DFT results

formula; space group; theory; workfunction [eV]
(100)-oriented Er1 Ga2 Sm2 surface; P4/mbm; DFT (r2SCAN); 3.3
(213)-oriented Ni3 Pd1 surface; I4/mmm; DFT (r2SCAN); 4.6